Simulation summary

cubic Sc2O3 [Ia-3], F on O's site next to interstitial H, charge 0, atom: O with 4 Sc at 2.03 to 2.18 Å, 4.2 Å from the defect by r2SCAN ΔSCF (remark: such values missed their lab check) -> binding-energy shift of the O 1s photoemission peak from its position in the defect-free material 0.25 eV, O 1s initial-state CLS vs. defect-free bulk 0.22 eV, final-state relaxation contribution to the O 1s BE shift from the perfect-lattice value 0.03 eV
c-In2O3, Ni atom occupying an In lattice site, charge 0, spin 1/2, on the In site with 6 O at a mean 2.18 Å, about Ci symmetry, nucleus: Ni with 6 O at 1.96 to 2.18 Å, part of the defect and with the most spin by r2SCAN on HSE06 geometries (remark: not checked against measurements) -> nuclear quadrupole coupling constant e²qQ/h of ⁶¹Ni -29.5 MHz
reaction HN(CH3)2(a) → N(CH3)2(a) + H(a) on δ-Ni2Si(100), Ni termination, b < a < c axis convention by r2SCAN+rVV10//rev-vdW-DF2 (remark: the same calculation in rev-vdW-DF2 missed its lab check) -> activation barrier relative to the adsorbed reactant 1.53 eV, apparent activation barrier, referenced to the gas-phase reactant -0.17 eV
gas-phase ligand exchange SiHCl3 + Al(N(CH3)2)3 → SiCl3N(CH3)2 + AlH(N(CH3)2)2 by PBE0-D3(BJ)//ωB97X-D3(BJ) (remark: not checked against measurements) -> 298 K reaction enthalpy -1.1 kJ/mol
potassium interstitial in amorphous Al3O3N, +1 charge state, average over supercells by r2SCAN (remark: not checked against measurements; a learned potential made the glass; a lower path may be missing) -> barrier to diffuse 10 Å from its lowest-energy site 3.75 eV
N vacancy near the interface of Si3N4 on the polar faces of GaN, 3.9 Å into the GaN from interface 1 (Ga-face (0001) GaN against Si3N4), site bonded to 4 Ga by TASK (remark: one site in one model; the same calculation in HSE06 missed its lab check) -> effective U for charge state +2 -0.17 eV, effective U for charge state +1 2.51 eV, effective U for charge state 0 0.31 eV
surface step Rh(CH3C(O)CHC(CH2)O)(CO)2* → Rh(CO)2* + CH3C(O)CHC(CH2)O* on the Rh(211) surface by optB88-vdW//rev-vdW-DF2 (remark: this method puts whole depositions too far uphill) -> surface reaction energy ΔE, each adsorbate in its own cell -0.20 eV
wurtzite-type Al0.67Sc0.33N with gallium substituted on 16.7% of the cation sites, (0001) thin film, -1% epitaxial strain, one Al24Sc16Ga8N48 SQS supercell, lowest unconstrained path found for ferroelectric switching of 48 f.u. by PBEsol (remark: not checked against measurements) -> activation barrier for ferroelectric switching 71.3 meV per formula unit
amorphous In-Ga-Zn oxide (In:Ga:Zn = 2:1:2), Zn atom (bonded to 4 O; 3.98 Å from the defect) at an O vacancy holding two H (charge +2; as one H on metal and a hydroxyl; the missing O was bonded to 3 In and 1 Ga; nearest metals Ga at 1.8 Å, In at 2.3 Å, In at 2.5 Å, In at 2.5 Å and Ga at 3.6 Å) by LAK on r2SCAN geometries (remark: such values missed their lab check; a learned potential made the glass) -> ⁶⁷Zn quadrupole coupling constant (C_Q) 23.1 MHz
an isolated pair of neutral P and Hf atoms, lowest electronic state found, relative to the separate atoms by scalar-relativistic Hartree-Fock (remark: not checked against measurements; lacks spin-orbit coupling, which matters here) -> interaction energy at a separation of 0.9 Å 196.1 eV, interaction energy at a separation of 1 Å 125.2 eV, interaction energy at a separation of 1.1 Å 80.49 eV, interaction energy at a separation of 1.2 Å 52.71 eV, interaction energy at a separation of 1.3 Å 34.91 eV, interaction energy at a separation of 1.4 Å 23.05 eV
reaction HfHF3⁺(g) → HfF3(g) + H⁺(g) by ωB97M-V//ωB97X-D3(BJ) (remark: not checked against measurements) -> 0 K dissociation energy 5.75 eV
electron-impact ion-pair formation from gas-phase YCl2 giving YCl⁺ and Cl⁻ by r2SCAN-D4//ωB97X-D3(BJ) (remark: not checked against measurements) -> thermochemical reaction threshold ΔE(0 K) 8.00 eV